Crystal & Symmetry & Method & Result \\
\hline
KInPaCl6 & P-31c & r²SCAN+rVV10 & field gradient Vzz (K) 0.85 ×10²¹ V/m²; field gradient's asymmetry (K) 0.00; quadrupole coupling size (K) 1.25 MHz; highest NQR line (K) 0.623 MHz; field gradient Vzz (In) 2.06 ×10²¹ V/m²; field gradient's asymmetry (In) 0.00 \\
Cr$_2$FeIr & #71 & r²SCAN & field gradient Vzz (Cr) -1.59 ×10²¹ V/m²; field gradient's asymmetry (Cr) 0.88; quadrupole coupling size (Cr) 5.78 MHz; highest NQR line (Cr) 3.25 MHz; field gradient Vzz (Fe) -2.53 ×10²¹ V/m²; field gradient's asymmetry (Fe) 0.68 \\
Y$_2$Ir$_9$B$_6$ & #191 & r²SCAN & field gradient Vzz (Y) 7.62 ×10²¹ V/m²; field gradient's asymmetry (Y) 0.00 \\
C$_{12}$H$_{14}$BrNO$_2$ & #4 & r²SCAN+rVV10 & field gradient Vzz (N) -14.8 ×10²¹ V/m²; field gradient's asymmetry (N) 0.60; quadrupole coupling size (N) 7.34 MHz; highest NQR line (N) 6.60 MHz; field gradient Vzz (Br) 74.0 ×10²¹ V/m²; field gradient's asymmetry (Br) 0.07 \\